Simulation summary

Compound, Symmetry, System, Method, Computed Eg [eV]
Zr2AlO, P63/mmc, -, HSE06, 0.00
TiCo4Pt, F-43m, "-1.5% (111) biaxial strain, out-of-plane dimension fixed", GGA-PBEsol, 0.00